r²SCAN+U run on TiV3O9 in P21/c, no. 14 finished: ρ_calc = 3.40 g cm⁻³, energy above the convex hull of competing phases = 47 meV/atom
r²SCAN+rVV10 run on Zn3BeS4 in I-42m, no. 121 finished: ρ_calc = 3.85 g cm⁻³, energy above the convex hull of competing phases = 10 meV/atom, crystal binding energy relative to isolated atoms = 3.68 eV per atom
r²SCAN run on V2FeB2 in P4/mbm finished: ρ_calc = 6.36 g cm⁻³, energy above the convex hull of competing phases = 48 meV/atom, crystal binding energy relative to isolated atoms = 5.95 eV per atom, D(E_F) = 0.40 per eV per atom
r²SCAN run on Hf2IrAl8 in P4/mmm, no. 123 finished: ρ_calc = 6.87 g cm⁻³, energy above the convex hull of competing phases = 30 meV/atom, crystal binding energy relative to isolated atoms = 4.96 eV per atom, D(E_F) = 0.33 per eV per atom
r²SCAN+rVV10 run on CuCoS2 in R3m, no. 160 finished: ρ_calc = 5.35 g cm⁻³, energy above the convex hull of competing phases = 56 meV/atom, crystal binding energy relative to isolated atoms = 4.23 eV per atom
r²SCAN+rVV10 run on Sc6Os7Al16 in Fm-3m finished: ρ_calc = 7.23 g cm⁻³, energy above the convex hull of competing phases = 8 meV/atom, crystal binding energy relative to isolated atoms = 5.65 eV per atom, D(E_F) = 0.44 per eV per atom
r²SCAN run on Mg2As2O7 in C2, no. 5 finished: ρ_calc = 3.97 g cm⁻³, energy above the convex hull of competing phases = -5 meV/atom, crystal binding energy relative to isolated atoms = 4.69 eV per atom [observed: Mg2As2O7 (thortveitite type, C2/m): density = 4.004 g/cm³ (X-ray density)]
r²SCAN+rVV10 run on Ag2CuSbSe4 in I-4, no. 82 finished: ρ_calc = 5.87 g cm⁻³, energy above the convex hull of competing phases = 36 meV/atom, crystal binding energy relative to isolated atoms = 3.16 eV per atom
r²SCAN+rVV10 run on CuZnGaSe3 in Cm, no. 8 finished: ρ_calc = 5.52 g cm⁻³, energy above the convex hull of competing phases = 15 meV/atom, crystal binding energy relative to isolated atoms = 3.46 eV per atom
r²SCAN run on Pt7Cu in Fm-3m, no. 225 finished: ρ_calc = 19.95 g cm⁻³, energy above the convex hull of competing phases = -10 meV/atom, crystal binding energy relative to isolated atoms = 5.52 eV per atom, D(E_F) = 1.17 per eV per atom [observed: density = 19.958 g/cm³ (kitagohaite, Ca7Ge type, calculated from X-ray cell)]
r²SCAN+U run on CuCrTeO6 in Pnn2 finished: ρ_calc = 6.07 g cm⁻³, energy above the convex hull of competing phases = 47 meV/atom, D(E_F) = 0.09 per eV per atom
r²SCAN run on CaAg5In in I-4m2, no. 119 finished: ρ_calc = 8.16 g cm⁻³, energy above the convex hull of competing phases = 5 meV/atom, crystal binding energy relative to isolated atoms = 2.88 eV per atom, D(E_F) = 0.41 per eV per atom
r²SCAN+rVV10 run on Sr2P2O7 in Pnma, no. 62 finished: ρ_calc = 3.71 g cm⁻³, energy above the convex hull of competing phases = -13 meV/atom, crystal binding energy relative to isolated atoms = 5.88 eV per atom [observed: Sr2P2O7 (α, Pna21): density = 3.65 g/cm³ (X-ray)]
r²SCAN run on RhW23N48 in C222 finished: ρ_calc = 5.58 g cm⁻³, energy above the convex hull of competing phases = 245 meV/atom, crystal binding energy relative to isolated atoms = 6.02 eV per atom, D(E_F) = 0.12 per eV per atom
r²SCAN run on Li3Cd3Sn in R-3m, no. 166 finished: ρ_calc = 5.85 g cm⁻³, energy above the convex hull of competing phases = 18 meV/atom, crystal binding energy relative to isolated atoms = 1.89 eV per atom, D(E_F) = 0.14 per eV per atom
r²SCAN+rVV10 run on Sr2Ga7Ge in P-4m2, no. 115 finished: ρ_calc = 5.85 g cm⁻³, energy above the convex hull of competing phases = 24 meV/atom, crystal binding energy relative to isolated atoms = 3.37 eV per atom, D(E_F) = 0.21 per eV per atom